Hg2SeTe [C2] / SevenNet-l3i5+D3(BJ) (machine-learned potential) / total-energy difference E − E(ordered I-42m): 0.649 meV/atom